Simulation summary

According to r2SCAN ΔSCF on r2SCAN+rVV10 geometries, a Sb atom (in C6H19N3Sb; bonded to 3 N, and to O of the surface) of reacted Sb(NMe2)3 (turned into C6H19N3Sb (with H from the slab, on O)) on hydroxylated α-cristobalite SiO$_{2}$(101) (single silanols, 4.9 OH/nm²) (surface coverage 0.61 nm⁻²) (remark: its lab check passed, but had no case like this; its calibration, in a metal, may not carry over; other products may be lower; less sure, as electrons probably drifted into a level that the hole pulls down) has a Sb 3d5/2 core-level binding energy (CLBE, from the surface's pre-adsorption vacuum level, aligned to one measured peak) of 535.25 eV.
At the transition-state theory on RPBE//r2SCAN+rVV10 level, the reaction Et* → CH2=CH2* + H* (ligand's decomposition on a metal; following C2H6 → Et* + H) on uncovered Ru(0001) surface (1.01 nm² supercell) shows a lg(k/s⁻¹) at 100 °C of 8.9, a lg(k/s⁻¹) at 200 °C of 9.7, a lg(k/s⁻¹) at 300 °C of 10.2 and a lg(k/s⁻¹) at 400 °C of 10.6.